DFT results

As2 Co1 La1 Ni1 [Cmme, no. 67], silicon at the arsenic position (4-fold site), 1 of 12 replaced
functional: r2SCAN-L
D(E) averaged from about 0.4 eV below to about 0.4 eV above EF: 0.644 states/eV per atom

Cr1 Pt6 Y1 [P4/mmm, no. 123]
functional: HSE06
remark: doubtful: the cells may be in different spin or electronic states, so their differences needn't come from the stated change
D(E) averaged from about 0.4 eV below to about 0.4 eV above EF: 0.624 states/eV per atom
electron spin polarization in an energy window around EF: 39.97 %

Au1 Cu4 Gd1 [F-43m, no. 216]
functional: PBEsol
D(E) averaged from about 0.4 eV below to about 0.4 eV above EF: 0.495 states/eV per atom
electron spin polarization in an energy window around EF: -10.28 %
highest spin magnetic moment among all atomic sites: 6.994 μB

Ba2 Mg1 O6 Sb1 [Fm-3m, no. 225]
functional: PBEsol
D(E) averaged from about 0.4 eV below to about 0.4 eV above EF: 0.656 states/eV per atom

Ir1 O6 Sc2 [P42/mnm, no. 136], ytterbium at the scandium position, 1 of 8 replaced
functional: optB86b-vdW
D(E) averaged from about 0.4 eV below to about 0.4 eV above EF: 0.622 states/eV per atom

Ta3Nb2Mo2P7 [P3m1], neutral P vacancy (site 6 of 7), 42-atom cell
functional: r²SCAN
D(E) averaged from about 0.4 eV below to about 0.4 eV above EF: 0.420 states/eV per atom

Ge1 Ti1 V1 [P4/nmm, no. 129], silicon at the germanium position, 1 of 8 replaced
functional: HSE06
D(E) averaged from about 0.4 eV below to about 0.4 eV above EF: 0.413 states/eV per atom

Ir1 Si1 Ta1 [Pnma, no. 62], zirconium at the tantalum position, 1 of 8 replaced
functional: LDA
D(E) averaged from about 0.4 eV below to about 0.4 eV above EF: 0.364 states/eV per atom

Al2 Ca2 Ga1 [C2/m, no. 12], lithium at the gallium position, 1 of 6 replaced
functional: r2SCAN+rVV10
D(E) averaged from about 0.4 eV below to about 0.4 eV above EF: 0.475 states/eV per atom

Ba4 Pd2 Pt1 [I-42d, no. 122]
functional: HSE12
D(E) averaged from about 0.4 eV below to about 0.4 eV above EF: 0.439 states/eV per atom

Pt3Se4 [R-3m]
functional: rVV10
D(E) averaged from about 0.4 eV below to about 0.4 eV above EF: 0.374 states/eV per atom

Ir1 Ta7 [Pm-3, no. 200], neutral oxygen interstitial, 32-site supercell
functional: r²SCAN
D(E) averaged from about 0.4 eV below to about 0.4 eV above EF: 0.749 states/eV per atom

Co9 La2 Y1 [C2/m, no. 12], iridium at the cobalt position (12-fold site), 1 of 27 replaced
functional: r²SCAN
D(E) averaged from about 0.4 eV below to about 0.4 eV above EF: 0.824 states/eV per atom
electron spin polarization in an energy window around EF: -48.57 %
total spin magnetic moment of the cell: 35.36 μB
highest spin magnetic moment among all atomic sites: 1.896 μB

Al3 As2 Ga1 N2 [P3m1, no. 156]
functional: MS2
D(E) averaged from about 0.4 eV below to about 0.4 eV above EF: 0.096 states/eV per atom

Zr2PbC MAX phase
functional: BEEF-vdW
D(E) averaged from about 0.4 eV below to about 0.4 eV above EF: 0.437 states/eV per atom

Ni3 Ta1 [Pm-3n, no. 223], neutral nickel-site vacancy, 32-site supercell
functional: optPBE-vdW
D(E) averaged from about 0.4 eV below to about 0.4 eV above EF: 0.822 states/eV per atom

Nb2 Se8 Ta1 W1 [Imm2, no. 44], neutral tungsten-on-niobium antisite defect, 24-site supercell
functional: r2SCAN+D3(BJ)
remark: doubtful: the cell's symmetry or starting geometry may have kept it from a lower structure
D(E) averaged from about 0.4 eV below to about 0.4 eV above EF: 0.489 states/eV per atom

Ca3 La1 Pt8 [P3m1, no. 156], neutral platinum-site vacancy (site 1 of 4), 36-site supercell
functional: r²SCAN
D(E) averaged from about 0.4 eV below to about 0.4 eV above EF: 0.515 states/eV per atom

Co1 Hf1 Ir1 Sc1 [F-43m, no. 216], neutral helium interstitial, 32-site supercell
functional: PBEsol
D(E) averaged from about 0.4 eV below to about 0.4 eV above EF: 0.605 states/eV per atom
electron spin polarization in an energy window around EF: 2.38 %
total spin magnetic moment of the cell: 5.066 μB
highest spin magnetic moment among all atomic sites: 0.941 μB

Zr3CoPtNiAl3 [P3], neutral O interstitial, 27-atom cell
functional: TM
D(E) averaged from about 0.4 eV below to about 0.4 eV above EF: 0.512 states/eV per atom

Cu1 Pt14 Ta1 [P4/mmm, no. 123], aluminum at the platinum position (site 5 of 5), 7.14% Al-doped
functional: WC
D(E) averaged from about 0.4 eV below to about 0.4 eV above EF: 0.848 states/eV per atom

Co2 Nb3 Ru1 Si3 [Amm2, no. 38]
functional: optB88-vdW
D(E) averaged from about 0.4 eV below to about 0.4 eV above EF: 0.837 states/eV per atom
highest spin magnetic moment among all atomic sites: 0.000 μB

C1 Cr3 Ge1 [Cmcm, no. 63], silicon at the germanium position, 1 of 6 replaced
functional: PBEsol
D(E) averaged from about 0.4 eV below to about 0.4 eV above EF: 1.010 states/eV per atom
electron spin polarization in an energy window around EF: 4.01 %
highest spin magnetic moment among all atomic sites: 0.625 μB

Pt1 Ru5 [P-62m, no. 189]
functional: HSE12s
D(E) averaged from about 0.4 eV below to about 0.4 eV above EF: 0.710 states/eV per atom